Simulation summary

Calculations on Mn3Al3Si2Ge (Fmm2) with SCAN (remark: doubtful: it includes the strain energy of another functional's geometry) yield a ΔH_f of -0.27 eV per atom. Calculations on calcium bismuth oxide (CaBi₂O₄) (R-3m, no. 166) with LDA yield a ΔH_f of -1.90 eV per atom. With HSE06+D3(BJ), we obtain for an ultrathin sheet of tantalum chromium sulfide (Ta₂CrS₆) (C2/m, no. 12) (1-layer slab) (remark: doubtful: it includes the strain energy of another functional's geometry) a ΔH_f of -1.04 eV per atom. Calculations on PtAgBi2 (P-3m1) with r2SCAN+SOC yield a ΔH_f of -0.07 eV per atom. With rev-vdW-DF2, we obtain for an ultrathin sheet of BiSc₂SbTe₆ (Cm, no. 8) (1-layer slab) a ΔH_f of -0.62 eV per atom. With r²SCAN, we obtain for ordered Cs₀.₅Rb₀.₅Ag₃TeS (Cm, no. 8) a ΔH_f of -0.47 eV per atom. With optPBE-vdW, we obtain for Cu₂MgSiS₂Se₂ (Fmm2, no. 42) a ΔH_f of -0.68 eV per atom. Calculations on Zr4CN3 (P4/mmm) with LDA (remark: doubtful: it includes the strain energy of another functional's geometry) yield a ΔH_f of -1.94 eV per atom. Calculations on yttrium scandium tantalum oxide (YScTa₂O₈) (P2, no. 3) with PBEsol yield a ΔH_f of -3.31 eV per atom. With PET-OMat-S (machine-learned potential), we obtain for GaIn₂PAs₂ (Pm, no. 6) a ΔH_f of -0.25 eV per atom. With HSE06, we obtain for CoPt2Ge4 (C2/m) (remark: doubtful: it includes the strain energy of another functional's geometry) a ΔH_f of -0.31 eV per atom. Calculations on intermetallic Hf₃Ru₂Pd (P4/mmm, no. 123) with PET-OMAD-S (machine-learned potential) yield a ΔH_f of -0.71 eV per atom.